Formula	System	Theory	Remark	Equilibrium trap charge state with EF at Ev of a-InGa3Zn2O8 [e]	Stable charge state with the Fermi level at the conduction band minimum of a-InGa3Zn2O8 [e]
near-interface Ga_Hf in an a-HfO2/a-InGa3Zn2O8 stack	layer: amorphous HfO2, distance from interface 1: 1.9 Å, bonded atoms: 6 O	HSE06	one site in one model; shallow levels aren't counted	1	-1